Computed values

Calculations on interstitial O next to Ti at the Hf position (Oᵢ–Ti(Hf)) in polar orthorhombic HfO₂ (Pca2₁) (charge -1, spin 1/2, about C1 symmetry, nucleus: Hf with 7 O at 2.06 to 2.23 Å, 2.06 Å from the atom with the most spin) with PBEsol on HSE06 geometries (remark: this charge is never the stable one; the electron may be partly the host's own; the isotropic part lacks core polarization) yield an A_iso(¹⁷⁷Hf) of -5.82 MHz and a ¹⁷⁷Hf dipolar HFC A_dip (A∥ = A_iso + 2A_dip) of -0.30 MHz.